Simulation summary

* Cu₂InScO₄ (P3̄m1): HSEsol theoretical band-gap energy 1.85 eV
* ScGaAl₂Sb₄ (P4/mmm): HSE06 hybrid DFT theoretical band-gap energy 0.00 eV
* SnHgSeTe (Pm), +0.8% biaxial strain in the (100) plane: vdW-DF theoretical band-gap energy 0.00 eV
* PbSnSSe (Pm), -1% biaxial strain in the (001) plane: B3PW91 theoretical band-gap energy 1.51 eV